Calculated properties

Calculations on ordered Mg0.5Zn0.5Te (P-4m2, no. 115) (biaxial ε_∥ = -0.75%, (001) plane) with DFT-r2SCAN yield an energy relative to the unstrained cell of 0.573 meV/atom and a mean in-plane stress, positive in tension of -0.399 GPa.

Calculations on SnSi5 (C2/m, no. 12) with MACE-MPA-0 (machine-learned potential) yield a lowest optical phonon at the zone centre (negative if imaginary) of 65.69 cm⁻¹.

With PET-OMat-S (machine-learned potential), we obtain for Y2SeS2 (C2/m, no. 12) a volume of 27.0 Å³/atom.

With HISS, we obtain for BaCoAsO6 (P312, no. 149) (at the lattice parameters of BaRhAsO6) a net moment of 0.22 μB/atom.